crystal, space group, case, method, "shortest Gd–P separation, defect charge 0 [angstrom]", Gd dopant offset from the lattice site at q = 0 [angstrom]
ordered In₀.₂₅Al₀.₇₅P, "P4̄3m, #215", "Gd_In center, alloy with ordered site occupancies", r2SCAN, 2.68, 0.02